| Formula | Space group | Case | Theory | Remark | E_form [eV/atom] | measured |
|---|---|---|---|---|---|---|
| Al2RuB6 | R-3m | R-3m order with 42% unlike pairs | DFT (PBEsol) | doubtful: it includes the strain energy of another functional's geometry | -0.04 | - |
| TiWSe2Te2 | P-6m2 | - | rev-vdW-DF2 | - | -0.50 | - |
| MgO2 (magnesium dioxide) | I41/amd | - | RPBE | - | -0.72 | MgO2 (Pa-3): formation enthalpy -148.9 kcal/mol (298 K) |
| ZnInMn6N2 | P4/mmm | - | SevenNet-0 (machine-learned potential) | - | -0.21 | - |
| Fe3SO6 | R3 | - | r2SCAN meta-GGA | - | -1.24 | - |
| VWO5 | Pmn21 | - | r2SCAN meta-GGA | - | -2.40 | - |
| Ga5InN6 | P3m1 | - | PET-MAD-S 1.6 (machine-learned potential) | - | -0.54 | - |
| MgSiN2 | P-6m2 | - | SevenNet-l3i5 (machine-learned potential) | doubtful: it includes the strain energy of another functional's geometry | 0.33 | - |
| AlTc2 | I4/mmm | - | PET-OMat-S (machine-learned potential) | - | -0.40 | - |
| VWN2 | P-3m1 | - | DFT (PBE) | - | -0.67 | - |
| Ti2YLaO6 | Fm-3m | - | revPBE | - | -3.02 | - |
| Co2TiZrSb2 | P-4m2 | - | BLYP | - | -0.63 | - |
| Al2BiYO6 | I-42m | - | DFT (PBEsol) | - | -2.93 | - |
| TaFe2 | P63/mmc | - | DFT (PBE) | - | -0.21 | formation enthalpy -0.199 eV/atom (298 K) |
| Y4LaMg5 | P4/mmm | - | DFT (PBEsol) | doubtful: it includes the strain energy of another functional's geometry | -0.08 | - |
| LaTiNO2 | Pmma | - | DFT (PBEsol) | - | -2.77 | - |
| Fe2B (iron hemiboride) | I4/mcm | - | PET-OMat-S (machine-learned potential) | - | -0.31 | formation enthalpy -17 kcal/mol (298 K) |
| Sn2In3Ag3 | Pmm2 | - | DFT-LDA | - | 0.08 | - |
| In5AlP6 | Cm | - | r²SCAN+D3(BJ) | doubtful: it includes the strain energy of another functional's geometry | -0.41 | - |
| ordered Si2.5Ge0.5P4 | Cc | - | DFT (PBE) | - | 0.01 | - |
| MgCa3F8 | Cmmm | - | revPBE+D3(BJ) | doubtful: it includes the strain energy of another functional's geometry | -3.78 | - |
| CdMg3Ge4O8 | Pm | - | DFT (PBE) | - | -1.59 | - |
| ordered Sn0.5Si0.5O2 | C2 | - | optB88-vdW | - | -2.01 | - |
| SnSi3O8 | Immm | - | MACE-MPA-0 (machine-learned potential) | - | -2.42 | - |
| TaNb3Bi4 | C2 | - | DFT (PBEsol) | - | 0.31 | - |
| Ga5Sb4Bi | Cm | - | PET-OMat-S (machine-learned potential) | - | -0.10 | - |
| C5Si7 | Cm | - | DFT (PBEsol) | - | 0.44 | - |
| Bi2K | Fd-3m | - | DFT (PBE) | doubtful: it includes the strain energy of another functional's geometry | -0.28 | - |
| ordered GdGe0.5Si0.5 | Amm2 | - | DFT (PBEsol) | - | -0.90 | - |
| TaBiCa2O6 | P21/c | - | DFT (PBE) | doubtful: it includes the strain energy of another functional's geometry | -2.43 | - |
| AlTaO4 | P-6m2 | - | DFT (PBEsol) | doubtful: it includes the strain energy of another functional's geometry | -2.11 | - |
| TiHfPb2O6 | R3m | - | r2SCAN meta-GGA | - | -2.71 | - |